With harmonic transition-state theory on r2SCAN+rVV10//rev-vdW-DF2, we obtain for the reaction Mo(CH3C(CH2)(CH3)N)((CH3)3CN)* → Mo((CH3)3CN)* + CH3C(CH2)(CH3)N* on Si-terminated tetragonal MoSi2(112) (remark: the same calculation in rev-vdW-DF2 missed its lab check on barriers; the surface itself rearranges; a much lower path may exist; no saddle, and the path may rise further) a log10 of the site-normalized backward rate constant in s⁻¹ at unit coverages, 300 °C of 2.3.
Calculations on the reaction MoCp(CO)2* → MoCp(CO)* + CO* on Mo(110) with harmonic transition-state theory on rev-vdW-DF2 (remark: this method missed its lab check on barriers; close to its periodic image, so may depend on the cell's size) yield a log10 of the site-normalized backward rate constant in s⁻¹ at unit coverages, 300 °C of 10.5.
Calculations on cleavage of iodine from surface-bound SiBr$_2$I$_2$, with SiBr$_2$I and I both staying adsorbed, on NbSi$_2$(10$\bar{1}$2) terminated by silicon with harmonic transition-state theory on RPBE//rev-vdW-DF2 yield a log10 of the site-normalized backward rate constant in s⁻¹ at unit coverages, 300 °C of 0.6 and a log10 of the reaction probability per incident gas molecule at 300 °C of -8.3.
Calculations on the reaction Si2H6* → SiH3SiH2* + H* on Si-terminated C54-TiSi2(111) precovered with 4.4 CH3CH(CH3)O per nm² (1.36 nm² cell) with harmonic transition-state theory on RPBE//rev-vdW-DF2 (remark: the surface itself rearranges; the layer rearranges into a higher form than its reference, and a lower one may exist; an adsorbed state may be short-lived; the layer has a lower arrangement that the search missed; counts from the reactant's rearranged layer; the top may be too high, as its layer is in a higher form than the reactant's; the search may have missed a lower arrangement of the layer; the barrier may be far too high, as the top wasn't joined to the reactant; no saddle, as the path falls straight to the products; further bonds break past the saddle) yield a log10 of the site-normalized backward rate constant in s⁻¹ at unit coverages, 300 °C of 10.0.